Computed values

La₂YTaO₇ (lanthanum yttrium tantalum oxide) [Cmmm, no. 65] was studied in HSE06, where its computed bandgap equals 4.65 eV.
CuAu-I ordered InGaAs2 [P-4m2] (+3% uniaxial strain along [110], other dimensions held) was studied in PBEsol, where its average nearest-neighbour interatomic distance equals 2.538 Å, its shortest center-to-vertex distance in the Ga coordination polyhedron equals 2.506 Å and its distance from gallium to the furthest atom in its first coordination sphere equals 2.506 Å.
Pb₂HfZrO₆ (lead hafnium zirconium oxide) [P4/mmm, no. 123] was studied in SevenNet-0 (machine-learned potential), where its volume per atom equals 14.6 Å3/atom.
BeLu₂P₂S [P-6m2, no. 187] was studied in rSCAN (remark: doubtful: it includes the strain energy of another functional's geometry), where its E_f equals -1.21 eV per atom.